Simulation summary

An N atom (in C9H17N2Zr; bonded to 2 C and Zr) of the adsorbed product of the step O-H* + ZrCp(NMe2)3 → O-Zr(C5H5)(NMe2)2* + HNMe2 on amorphous HfO2 bearing 6.7 OH groups per square nanometer (coverage 0.84 per nm²) was studied in HSE06 ΔSCF on r2SCAN+rVV10 geometries (remark: its lab check passed, but had no case like this; one small patch, and a learned potential made the glass; the product may have lower forms), where its core-level N 1s binding energy (from the vacuum level of the adsorbate-free surface, calibrated to one measured line) equals 401.87 eV.

Within PBEsol on HSE06 geometries, C-site P complexed with Si-site Mg (P_C–Mg_Si) in 4H-silicon carbide (4H polytype, charge +2, spin 3/2, on the quasi-cubic site of C and the quasi-cubic site of Si, about C3v symmetry, nucleus: C with 3 Si at 1.85 to 1.89 Å and 1 Mg at 2.09 Å, with the most spin, mean of 3 alike) is found to have an isotropic ¹³C hyperfine coupling a of 10.2 MHz, an axial ¹³C hyperfine coupling b (A∥ = a + 2b) of 11.5 MHz and a net spin on the atom (in its Voronoi cell) of 0.394 electrons.